Task: estimate the r2SCAN meta-GGA result for Si_2O≡Si dangling bond near the Si(001)/SiO₂ interface (1.2 Å into the Si from interface 1, total charge 0, reaction: Si-H → bare Si + H in a nearby bond) (remark: one path at one site in one model; the same calculation in HSE06 missed its lab check).
Answer: forward reaction barrier 2.86 eV, back-reaction barrier, E_b,rev 0.52 eV and energy difference between final and initial states, E_f − E_i 2.35 eV

Q: What does r2SCAN+rVV10//rev-vdW-DF2 give for the reaction Ni(dmap)* + O* → Ni(CH3N(CH2)CH2CH(CH3)O)* + OH* on Ni(111) (dmap: 1-dimethylamino-2-propoxide) (remark: the same calculation in rev-vdW-DF2 missed its lab check)?
A: The activation energy relative to the separately adsorbed reactants is 1.48 eV.

Q: What does ωB97M-V//ωB97X-D3(BJ) give for the gas-phase dissociation CoMe(CO)2⁺ → Co(CO)2⁺ + CH3 (remark: not checked against measurements; a ground state's spin is unsure)?
A: The ΔE_diss(0 K) is 1.09 eV.

Q: What does r2SCAN+rVV10 give for the reaction MoCp2H2 → MoH(C5H5)2* + H* (MoCp2H2 = bis(cyclopentadienyl)dihydridomolybdenum) on amorphous Al₂O₃ with 7.2×10¹⁴ OH/cm² (1.11 nm² cell) (remark: not checked against measurements; one patch of a glass that a learned potential made; the slab has a lower form)?
A: The reaction energy from the separated reactants to the adsorbed products is 0.74 eV.

Q: What does rev-vdW-DF2//r2SCAN+rVV10 give for the reaction MoO2Br2 → MoO2Br* + Br* at a full inhibitor layer of bis(dimethylamino)dimethylsilane (bound by SiMe2(NMe2)2 → SiC6H17N2* + ½ H2; 2.0 per nm²), less one molecule per cell, on bare Mo(110) (1.54 nm² cell) (remark: not checked against measurements; an unconfirmed saddle)?
A: The E_TS relative to the separated reactants is -5.04 eV and the activation barrier from the adsorbed state is 0.39 eV.

Q: What does rev-vdW-DF2 give for gaseous Mo(C8H11N)(CO)3 (C8H11N has SMILES CN(C)c1ccccc1) (from the crystal with space group P-1, 4 formula units per primitive cell, hypothetical packing copied from the Cr analogue)?
A: The magnitude of the molecular dipole is 7.86 D and the average Mo–C bond length is 2.250 Å.

Task: estimate the r2SCAN with HSE06 band edges result for a Bᵢ center in ordered Ga₀.₁₂₅Al₀.₈₇₅N [Cm] (an ordered alloy) (remark: a lower state may be missing; an unsure finite-size correction; the host's gap may be too narrow).
Answer: triple donor level (3+/2+) above E_v 2.33 eV and triple donor level (3+/2+) below E_c 2.90 eV

Q: What does r2SCAN meta-GGA give for the Ru-F pair (Ru on Al's site and F off-centre on a vacant Al site) in Al [Fm-3m] (108-site supercell) (remark: this method missed its lab check on indium's pairs in Cu and Ag; may include binding to the vacancy beside F; may not be converged with the k-mesh)?
A: The E_bind for the most energetically favourable geometry found (positive if bound) is 0.138 eV.

Q: What does DFT (PBEsol) give for an Alᵢ center in CaAl₄ [I4/mmm] (remark: not checked against measurements)?
A: The defect formation energy (effective), E_f^eff, for the on-stoichiometry crystal at 300 °C is 1.65 eV.

Task: estimate the HISS + transition-state theory with a kT/h prefactor result for a Si dangling bond (backed by three Si, a centre of the Pb family) near the interface of SiO₂ on pseudomorphic Si₀.₇₅Ge₀.₂₅(110) with the in-plane lattice constant of Si (0.9 Å into the Si0.75Ge0.25 from interface 1, total charge 0, reaction: Si• + HF → Si-F + H) (remark: one path at one site in one model; the released atom ends up bonded, not free; not checked against measurements).
Answer: order of magnitude, log10(k/s⁻¹), of the forward rate with zero-point vibrational energy correction at 125 °C 0.9, order of magnitude, log10(k/s⁻¹), of the forward rate with zero-point vibrational energy correction at 400 °C 6.0, decadic logarithm of the ZPVE-corrected rate constant of the reverse reaction in s⁻¹ at 125 °C -1.8 and decadic logarithm of the ZPVE-corrected rate constant of the reverse reaction in s⁻¹ at 400 °C 4.5

Task: estimate the r2SCAN+rVV10 result for a full inhibitor layer of pyrrole (bound by pyrrole + OH* → C4H4N* + H2O) on amorphous HfO2 with 6.7 OH per nm² (1.19 nm² cell, 3.3 molecules per nm²) (remark: one patch of a glass that a learned potential made; the full layer is unfavourable at 200 °C and 100 Pa).
Answer: slab HOMO energy vs. vacuum -5.22 eV and conduction-band edge of the slab with respect to the vacuum level -2.30 eV

Task: estimate the RPBE//rev-vdW-DF2 result for MoONCl* → MoON* + Cl* on the Mo/N-terminated β-Mo₂N(001) surface (remark: this method puts whole depositions too far uphill).
Answer: reaction energy E_rxn, non-interacting separate adsorbates 0.63 eV

Q: What does r2SCAN + Boltzmann transport with a constant mean free path give for Pd₃Te₂ [Cmcm] (r2SCAN structure, axes a < c < b) (remark: this method missed its lab check; so anisotropic that a polycrystal's value can lie far from the mean)?
A: The n_H(295 K) from the magnitude of the mean Hall coefficient is 3.68 ×10²² cm⁻³ and the μ_Hall/ℓ (T = 295 K, MFP ℓ in nm) is 1.31 cm²/(V s).

Task: estimate the rev-vdW-DF2 result for the band of the antisymmetric C-H stretch of CH3 bonded to N (the 2nd highest in wavenumber of 3 such; one mode per cell) at the reacting site after the step N-H* + HfCp(NMe2)3 → N-Hf(C5H5)(NMe2)2* + HNMe2 on β-phase Si₃N₄ (0001) surface with areal densities of 6.0 NH₂/nm² and 6.0 NH/nm² (1.5 nm² cell) (remark: the product may have lower forms).
Answer: mean internuclear distance r of the bonds taking part in the stretch 1.103 Å

Task: estimate the ωB97X-D3(BJ) result for gaseous RhCp(C2Me2)(CO)⁺ (doublet, cation of: (2-butyne)(carbonyl)(cyclopentadienyl)rhodium).
Answer: ZPE correction 4.914 eV

Q: What does RPBE-D3//r2SCAN+rVV10 give for MeOH adsorbed on hydroxylated rutile SnO2(110), with 4.7 terminal OH and 4.7 bridging OH per nm² (coverage 0.78 per nm², intact) (remark: not checked against measurements; depends on the slab's thickness)?
A: The electronic adsorption energy ΔE_ads, exothermic negative is -0.56 eV.

Task: estimate the rev-vdW-DF2 result for BH2 adsorbed on Cu(111).
Answer: net atoms-in-molecules (AIM) charge of the adsorbate -0.20 e, ΔΦ (after minus before adsorption) at one adsorbate per 0.9 nm² 0.03 eV and upper end of the adsorbate's harmonic vibrational spectrum 2537 cm^-1

Q: What does rev-vdW-DF2 give for Ru(PF₃)₄* on O-precovered Ru(0001), 7.5 O nm⁻² (1.59 nm² cell) (remark: this method missed its lab check on clean surfaces; an adsorbed state may be short-lived)?
A: The E_f (vs. Ru(s), HF(g), PH₃(g), H₂(g)) is -8.24 eV and the change in adsorbate binding energy from the clean surface (positive = weakened, negative = strengthened) is 1.21 eV.

Q: What does RPBE//rev-vdW-DF2 give for the cyclo-C(CHCH₂)CHCHCHCH adsorption structure on CoAl(110) with Al/Co surface termination (remark: the same calculation in rev-vdW-DF2 missed its lab check)?
A: The reaction energy of formation from gaseous CH₄ and gaseous H₂ is 8.57 eV.

Task: estimate the ωB97M-V//ωB97X-D3(BJ) result for gaseous YCl3(NH3) (name: amminetrichloroyttrium).
Answer: contribution of yttrium 5s atomic orbitals to the molecular orbital holding the excess electron in the relaxed anion 34 %, contribution of yttrium 4d atomic orbitals to the molecular orbital holding the excess electron in the relaxed anion 31 %, contribution from outside the free atoms' occupied shells to the extra electron's orbital in the optimised anion 27 % and excess-electron orbital RMS radius (optimised anion) 2.5 Å

Task: estimate the r2SCAN meta-GGA result for titanium-doped wurtzite Al₀.₆₇Sc₀.₃₃N (6.25% of the cation sites) with 2.08% compensating cation vacancies (stress-free, one quasi-random Al28Sc16Ti3N48 cell) (remark: the same calculation in r2SCAN+rVV10 missed its lab check).
Answer: thickness-mode electromechanical coupling coefficient kt² 24.0 %

Task: estimate the rev-vdW-DF2 result for a single Si adatom on Si(111), with one H on each top Si atom (remark: not checked against measurements; it has partly or wholly broken a bond of the surface).
Answer: adsorption energy referenced to the isolated gas-phase atom (negative if bound) -2.456 eV

Task: estimate the r2SCAN-D4//PBE0-D3(BJ) result for the gas-phase reaction CH3CHNC(CH3)NC(CH2)CH3 → CH3CHNC(CH3)NH + CH2CCH2 (remark: not checked against measurements).
Answer: molar reaction enthalpy at 298 K 139.9 kJ mol⁻¹

Task: estimate the DFT (PBEsol) result for Gd-doped, O-deficient tetragonal ZrO₂ (P42/nmc) with Gd on 6.25% of cation sites and compensating vacancies on 1.56% of O sites (clamped to the polar phase's (001) plane at -2% biaxial strain, in its own lowest orientation, one quasi-random Zr30Gd2O63 cell) (remark: the same calculation in r2SCAN+rVV10 missed its lab check).
Answer: energy relative to the polar orthorhombic Pca2_1 film -15.7 meV per formula unit

Q: What does r2SCAN+rVV10 on rev-vdW-DF2 geometries give for Re adatom on free-standing 1L 1H-TaS₂ with one V_Ta point defect (remark: this method missed its lab check; the top is a crossing of two electronic states; noisy, as this method makes the sheet falsely magnetic)?
A: The energy of the penetration transition state referenced to the adatom on the pristine sheet is -1.27 eV.

Task: estimate the a collision-limit estimate on ωB97M(2)//PBE0-D3(BJ) result for the gas-phase reaction Rh(iPr-amd)(cod) → Rh(cod) + iPr-amd (cod: 1,5-cyclooctadiene, iPr-amd: N,N'-diisopropylacetamidinato) (remark: not checked against measurements).
Answer: upper-limit estimate of log10(k_∞ / s⁻¹) at T = 200 °C -23.9, upper-limit estimate of log10(k_∞ / s⁻¹) at T = 300 °C -15.9 and upper-limit estimate of log10(k_∞ / s⁻¹) at T = 400 °C -10.3

Q: What does PBEsol (partly with r2SCAN force constants) + T-matrix and Boltzmann transport give for a F_As center in zinc-blende indium(III) arsenide [F4̄3m] (neutral, F relaxed off the site, like an interstitial beside a vacancy, 1e20 defects/cm³) (remark: the same calculation in r2SCAN missed its lab check; the host's gap nearly or wholly closes in this functional; rough, as an atom is too loosely held to be harmonic)?
A: The average phonon-defect relaxation rate 1/τ at 0.5 THz, mass mismatch only is 0.017 ns⁻¹, the average phonon-defect relaxation rate 1/τ at 1 THz, mass mismatch only is 0.41 ns⁻¹, the average phonon-defect relaxation rate 1/τ at 1.5 THz, mass mismatch only is 6.1 ns⁻¹ and the average phonon-defect relaxation rate 1/τ at 2 THz, mass mismatch only is 7.3 ns⁻¹.

Task: estimate the r2SCAN + transition-state theory with r2SCAN vibrations result for the Si adatom on Lu-terminated CrB-type LuSi(010) (ideal cut, lowest-energy termination) (remark: this method missed its lab check on pure metals' adatoms; this ideal face wouldn't be stable in equilibrium).
Answer: log10 of the in-plane defect diffusivity perpendicular to [001] in cm²/s at 300 °C -20.7

Q: What does r2SCAN+rVV10 give for a vacuum-separated ZrO₂ (101) slab containing 5 cation planes and constructed from the tetragonal structure (space group P42/nmc) (indexed on a 3.6 × 3.6 × 5.2 Å cell, with 1 HCl taken up on each face per 45 Å² cell) (remark: the same calculation in HSE06 missed its lab check; sensitive to the arrangement of H; the k-mesh can miss a band edge)?
A: The ionization energy from the bulk VBM averaged over both surfaces is 8.14 eV.

Q: What does r2SCAN+rVV10 with HSE06 band edges give for Ni on W's site in 2H-WS2 [P63/mmc] (remark: less sure for a partly filled d or f shell; a lower state may be missing; this method missed its lab check)?
A: The acceptor level (0/1-) above E_v is 0.69 eV and the acceptor level (0/1-) below E_c is 0.89 eV.

Q: What does r2SCAN meta-GGA give for a Si_Nb center in niobium disilicide [P6₂22]?
A: The Ω_rel (supercell size: 162 sites) is 0.7 Å^3 and the QTAIM charge of the Si antisite atom is -0.14 e.

Q: What does ωB97M-V//ωB97X-D3(BJ) give for the gas-phase dissociative electron attachment e⁻ + SiCl3(OPh) → SiCl2(OPh) + Cl⁻ (remark: not checked against measurements)?
A: The thermochemical onset at 0 K is 1.31 eV.